{"compound": "amorphous InGaZnO4", "system": "O atom (bonded to 1 In, 1 Ga and 1 Zn; 3.17 Å from the defect) at an O vacancy (charge 0; the missing O was bonded to 1 In and 3 Zn; nearest metals In at 1.6 Å, Zn at 1.8 Å, Zn at 2.2 Å, Zn at 2.6 Å and In at 3.2 Å)", "method": "HSE06 on r2SCAN geometries", "remark": "such values missed their lab check; a learned potential made the glass", "¹⁷O NMR quadrupolar coupling parameter C_Q [MHz]": 4.29}